Computed values

When the (111) face of V3Fe in Pm-3n (without spin polarization) is calculated with PBEsol, the work function Φ is 3.89 eV.
We ran r2SCAN on the (010) face of RbPd4S2 in Cmmm and found that its work function Φ is 1.26 eV.